Within r2SCAN + Boltzmann transport with a constant mean free path, RhGe [Pnma] (r2SCAN structure, axes b < a < c) (remark: not checked against measurements) is found to have a three-axis-averaged transverse orbital Δρ/ρ(0) at Bℓ = 100 T nm (ℓ the mean free path) of 1.2 %, a three-axis-averaged transverse orbital Δρ/ρ(0) at Bℓ = 1000 T nm (ℓ the mean free path) of 37 %, a three-axis-averaged longitudinal orbital magnetoresistance at Bλ = 100 T·nm of 0.83 % and a three-axis-averaged longitudinal orbital magnetoresistance at Bλ = 1000 T·nm of 29 %.

tetragonal LuAg<sub>4</sub> [No. 87] (r2SCAN structure) was studied in PBEsol + Boltzmann transport with a constant mean free path (remark: not checked against measurements), where its three-axis-averaged transverse orbital Δρ/ρ(0) at Bℓ = 100 T nm (ℓ the mean free path) equals 1.2 %, its three-axis-averaged transverse orbital Δρ/ρ(0) at Bℓ = 1000 T nm (ℓ the mean free path) equals 33 %, its three-axis-averaged longitudinal orbital magnetoresistance at Bλ = 100 T·nm equals 0.80 % and its three-axis-averaged longitudinal orbital magnetoresistance at Bλ = 1000 T·nm equals 19 %.

Within r2SCAN with spin–orbit coupling + Boltzmann transport with a constant mean free path, Re2SbO6 [C2/c] (r2SCAN structure, axes b < c < a) (remark: not checked against measurements) is found to have a three-axis-averaged transverse orbital Δρ/ρ(0) at Bℓ = 100 T nm (ℓ the mean free path) of 1.1 %, a three-axis-averaged transverse orbital Δρ/ρ(0) at Bℓ = 1000 T nm (ℓ the mean free path) of 43 %, a three-axis-averaged longitudinal orbital magnetoresistance at Bλ = 100 T·nm of 0.46 % and a three-axis-averaged longitudinal orbital magnetoresistance at Bλ = 1000 T·nm of 12 %.

orthorhombic LiSr<sub>2</sub>Ge<sub>3</sub> [No. 69] (r2SCAN structure, axes a < b < c) was studied in r2SCAN with spin–orbit coupling + Boltzmann transport with a constant mean free path (remark: not checked against measurements), where its three-axis-averaged transverse orbital Δρ/ρ(0) at Bℓ = 100 T nm (ℓ the mean free path) equals 0.99 %, its three-axis-averaged transverse orbital Δρ/ρ(0) at Bℓ = 1000 T nm (ℓ the mean free path) equals 44 %, its three-axis-averaged longitudinal orbital magnetoresistance at Bλ = 100 T·nm equals 0.20 % and its three-axis-averaged longitudinal orbital magnetoresistance at Bλ = 1000 T·nm equals 3.2 %.

tetragonal La<sub>2</sub>RhIn<sub>8</sub> [No. 123] (r2SCAN structure) was studied in r2SCAN with spin–orbit coupling + Boltzmann transport with a constant mean free path (remark: not checked against measurements), where its three-axis-averaged transverse orbital Δρ/ρ(0) at Bℓ = 100 T nm (ℓ the mean free path) equals 3.3 %, its three-axis-averaged transverse orbital Δρ/ρ(0) at Bℓ = 1000 T nm (ℓ the mean free path) equals 69 %, its three-axis-averaged longitudinal orbital magnetoresistance at Bλ = 100 T·nm equals 1.5 % and its three-axis-averaged longitudinal orbital magnetoresistance at Bλ = 1000 T·nm equals 22 %.

Within PBEsol + Boltzmann transport with a constant mean free path, Zr2PdH2 [I4/mmm] (r2SCAN structure) (remark: not checked against measurements) is found to have a three-axis-averaged transverse orbital Δρ/ρ(0) at Bℓ = 100 T nm (ℓ the mean free path) of 1.2 %, a three-axis-averaged transverse orbital Δρ/ρ(0) at Bℓ = 1000 T nm (ℓ the mean free path) of 39 %, a three-axis-averaged longitudinal orbital magnetoresistance at Bλ = 100 T·nm of 0.56 % and a three-axis-averaged longitudinal orbital magnetoresistance at Bλ = 1000 T·nm of 13 %.

Within r2SCAN + Boltzmann transport with a constant mean free path, Bi3Se4 [R-3m] (r2SCAN structure) (remark: not checked against measurements; without dispersion, so weakly bound layers or chains may lie too far apart) is found to have a three-axis-averaged transverse orbital Δρ/ρ(0) at Bℓ = 100 T nm (ℓ the mean free path) of 2.3 %, a three-axis-averaged transverse orbital Δρ/ρ(0) at Bℓ = 1000 T nm (ℓ the mean free path) of 52 %, a three-axis-averaged longitudinal orbital magnetoresistance at Bλ = 100 T·nm of 1.6 % and a three-axis-averaged longitudinal orbital magnetoresistance at Bλ = 1000 T·nm of 33 %.

Within LAK + Boltzmann transport with a constant mean free path, tetragonal YPd<sub>5</sub>Al<sub>2</sub> [No. 139] (r2SCAN structure) (remark: not checked against measurements) is found to have a three-axis-averaged transverse orbital Δρ/ρ(0) at Bℓ = 100 T nm (ℓ the mean free path) of 0.90 %, a three-axis-averaged transverse orbital Δρ/ρ(0) at Bℓ = 1000 T nm (ℓ the mean free path) of 31 %, a three-axis-averaged longitudinal orbital magnetoresistance at Bλ = 100 T·nm of 0.31 % and a three-axis-averaged longitudinal orbital magnetoresistance at Bλ = 1000 T·nm of 11 %.

Within r2SCAN + Boltzmann transport with a constant mean free path, B2 TiOs (r2SCAN structure) (remark: not checked against measurements) is found to have a three-axis-averaged transverse orbital Δρ/ρ(0) at Bℓ = 100 T nm (ℓ the mean free path) of 0.76 %, a three-axis-averaged transverse orbital Δρ/ρ(0) at Bℓ = 1000 T nm (ℓ the mean free path) of 43 %, a three-axis-averaged longitudinal orbital magnetoresistance at Bλ = 100 T·nm of 0.086 % and a three-axis-averaged longitudinal orbital magnetoresistance at Bλ = 1000 T·nm of 1.4 %.

C15 LaIr<sub>2</sub> (r2SCAN structure) was studied in PBEsol + Boltzmann transport with a constant mean free path (remark: not checked against measurements), where its three-axis-averaged transverse orbital Δρ/ρ(0) at Bℓ = 100 T nm (ℓ the mean free path) equals 3.0 %, its three-axis-averaged transverse orbital Δρ/ρ(0) at Bℓ = 1000 T nm (ℓ the mean free path) equals 60 %, its three-axis-averaged longitudinal orbital magnetoresistance at Bλ = 100 T·nm equals 0.82 % and its three-axis-averaged longitudinal orbital magnetoresistance at Bλ = 1000 T·nm equals 10 %.

Within LAK + Boltzmann transport with a constant mean free path, β-Ni<sub>3</sub>Sb (r2SCAN structure) (remark: not checked against measurements; the lattice has imaginary phonons at 295 K in one or more functionals) is found to have a three-axis-averaged transverse orbital Δρ/ρ(0) at Bℓ = 100 T nm (ℓ the mean free path) of 0.42 %, a three-axis-averaged transverse orbital Δρ/ρ(0) at Bℓ = 1000 T nm (ℓ the mean free path) of 12 %, a three-axis-averaged longitudinal orbital magnetoresistance at Bλ = 100 T·nm of 0.30 % and a three-axis-averaged longitudinal orbital magnetoresistance at Bλ = 1000 T·nm of 8.2 %.

TaPt3 [Pmmn] (r2SCAN structure, axes a < c < b) was studied in PBEsol + Boltzmann transport with a constant mean free path (remark: not checked against measurements), where its three-axis-averaged transverse orbital Δρ/ρ(0) at Bℓ = 100 T nm (ℓ the mean free path) equals 1.3 %, its three-axis-averaged transverse orbital Δρ/ρ(0) at Bℓ = 1000 T nm (ℓ the mean free path) equals 38 %, its three-axis-averaged longitudinal orbital magnetoresistance at Bλ = 100 T·nm equals 0.58 % and its three-axis-averaged longitudinal orbital magnetoresistance at Bλ = 1000 T·nm equals 13 %.